LaPt3 (Pm-3m) by r²SCAN => density of states within about 0.2 eV of the Fermi level 0.569 states/eV per atom, Drude plasma energy (mean over directions) 5.185 eV, resistivity times mean free path, ρλ (mean over directions) 12.97 10⁻¹⁶ Ω m²
SnSi11 (P3m1) by TPSS => density of states within about 0.4 eV of the Fermi level 0.097 states/eV per atom
TiAl2Si (Cmcm) by PET-MAD-S 1.6 (machine-learned potential) (remark: without LO-TO splitting) => top optical phonon 418 cm⁻¹
VCu (P4/mmm) by TM => energy of formation 0.13 eV per atom
Ba2MgCd3Ge4 (C222), biaxially strained by +1% in the (001) plane, cell otherwise fixed by r²SCAN => density of states within about 0.2 eV of the Fermi level 0.295 states/eV per atom, energy relative to the unstrained cell 1.798 meV/atom, mean in-plane stress, positive in tension 1.087 GPa
Sc4Zn3CdSn4 (Imm2) by r²SCAN => density of states within about 0.4 eV of the Fermi level 0.404 states/eV per atom, highest zone-centre vibration of the computed cell 220.2 cm⁻¹
Pt5SiAs (P4/mmm), lattice parameters set to Ni5SiAs values by GGA-PBEsol => density of states within about 0.2 eV of the Fermi level 0.348 states/eV per atom
CaAlNi4 (F-43m) by HSEsol => density of states within about 0.2 eV of the Fermi level 0.443 states/eV per atom